First-principles data

We ran rev-vdW-DF2 on a two-dimensional crystal of Zn₂PI in No. 160 (N = 2 layers) and found that its hole mass (harmonic mean over directions) is 0.169 m_e.
We ran LDA on the (010) facet of TiWAl₄ in No. 38 (9.6 Å thin film) (remark: doubtful: it includes the strain energy of another functional's geometry) and found that its surface energy is 1.97 J/m2.
When O incorporated on the N sublattice (site 1 of 2) in Zr₂TiN₃ in No. 71 (16.7% O doping) is calculated with RPBE, the density of states within about 0.4 eV of the Fermi level is 0.396 states/eV per atom.
When Cl incorporated on the S sublattice in TaMoS₂Se₂ in No. 187 (1 in every 8 substituted) is calculated with PBE+D3(BJ), the lattice constant a is 3.284 Å, the lattice constant c is 12.41 Å, the mean distance from the doped site to its 3 nearest neighbours is 2.560 Å and the change in volume per atom is 0.487 %.